Calculated properties

formula  symmetry  functional  result
La2Rh2Pd  Immm  r²SCAN  product of resistivity and electron mean free path along the least favourable axis 60.4 ×10⁻¹⁶ Ω m²
RuRh6Ga  P4/mmm  r²SCAN  product of resistivity and electron mean free path along the least favourable axis 17.3 ×10⁻¹⁶ Ω m²
Fe3Ir2Pd  P4/mmm  r²SCAN  product of resistivity and electron mean free path along the least favourable axis 21.2 ×10⁻¹⁶ Ω m²
NbV3W4  P4/mmm  r²SCAN  product of resistivity and electron mean free path along the least favourable axis 6.61 ×10⁻¹⁶ Ω m²
NiHf3S6  R-3  r²SCAN  product of resistivity and electron mean free path along the least favourable axis 61.1 ×10⁻¹⁶ Ω m²
Hf3TiRh4  P4/mmm  r²SCAN  product of resistivity and electron mean free path along the least favourable axis 17.8 ×10⁻¹⁶ Ω m²
Mg2Zn6Ga  P-3m1  r²SCAN  product of resistivity and electron mean free path along the least favourable axis 16.4 ×10⁻¹⁶ Ω m²
Au6Ge2Sb  C2/m  r²SCAN  product of resistivity and electron mean free path along the least favourable axis 12.5 ×10⁻¹⁶ Ω m²
Zr2Zn3Ga3  Pmmm  r²SCAN  product of resistivity and electron mean free path along the least favourable axis 19.9 ×10⁻¹⁶ Ω m²
CuInAl  P4/nmm  r²SCAN  product of resistivity and electron mean free path along the least favourable axis 12.2 ×10⁻¹⁶ Ω m²
Pd2ZrAl  P4/mmm  r²SCAN  product of resistivity and electron mean free path along the least favourable axis 18.0 ×10⁻¹⁶ Ω m²; current spin polarisation P 10 %
SrAg2As2  I4/mmm  r²SCAN  product of resistivity and electron mean free path along the least favourable axis 30.1 ×10⁻¹⁶ Ω m²